Calculated properties

We ran harmonic transition-state theory on r2SCAN+rVV10//rev-vdW-DF2 on the reaction acac* + NH3* → Hacac* + NH2* on Ru(0001) (Hacac: acetylacetone (enol), acac: acetylacetonate) (remark: the same calculation in rev-vdW-DF2 missed its lab check on barriers; a lower minimum lies just before the saddle) and found that its common logarithm of the rate constant of the forward reaction in s⁻¹ per site, at 200 °C and unit coverages is 1.2, its common logarithm of the rate constant of the forward reaction in s⁻¹ per site, at 300 °C and unit coverages is 3.1 and its common logarithm of the rate constant of the forward reaction in s⁻¹ per site, at 400 °C and unit coverages is 4.4.
We ran harmonic transition-state theory on rev-vdW-DF2 on MoO2F* dissociation to MoOF* + O* at the (321) surface of molybdenum (remark: this method missed its lab check on barriers) and found that its log10 kf(200 °C) in s⁻¹ is 6.1, its log10 kf(300 °C) in s⁻¹ is 7.4, its log10 kf(400 °C) in s⁻¹ is 8.3 and its lg(k_rev/s⁻¹) at 300 °C, site-normalised, unit coverages is 4.1.